zinc-blende GaAs (F-43m), Nb(Ga) center, total spin moment of 1 μB in the +1 charge state and 2 μB in the 0 charge state
functional: HISS
remark: such values missed their lab check
lattice relaxation energy in charge state +1, starting from the relaxed structure of charge state 0: 0.12 eV
S (q = +1, from the q = 0 geometry): 5.5
effective vibrational energy ħΩ of the charge +1 state along the +1/0 configuration coordinate: 21 meV
lattice relaxation energy in charge state 0, starting from the relaxed structure of charge state +1: 0.12 eV
S (q = 0, from the q = +1 geometry): 5.4
effective vibrational energy ħΩ of the charge 0 state along the +1/0 configuration coordinate: 22 meV

wurtzite GaN (P6_3mc), Fe(Ga)-N(i) complex, total magnetic moment 3 μB for q = +1 and 4 μB for q = 0, metastable configuration at q = +1
functional: DFT-HSE06
remark: may be a broken-symmetry spin state; such values missed their lab check
lattice relaxation energy in charge state +1, starting from the relaxed structure of charge state 0: 0.65 eV
S (q = +1, from the q = 0 geometry): 13
effective vibrational energy ħΩ of the charge +1 state along the +1/0 configuration coordinate: 44 meV
lattice relaxation energy in charge state 0, starting from the relaxed structure of charge state +1: 0.68 eV
S (q = 0, from the q = +1 geometry): 13
effective vibrational energy ħΩ of the charge 0 state along the +1/0 configuration coordinate: 47 meV